Computed values

Task: estimate the vdW-DF-C09 result for Ba2Ge2RhRu in No. 115.
Answer: volume 25 Å³/atom